DFT results

- tetragonal AlGa4AgSe8 in P-42m, tetragonal: SevenNet-l3i5 (machine-learned potential) lowest Γ-point phonon frequency excluding acoustic modes (imaginary reported as negative) 39.34 cm-1
- InSbS4 in P2/m, -1.5% uniaxial strain along [010], other dimensions held: r2SCAN0 calculated smallest direct gap 2.487 eV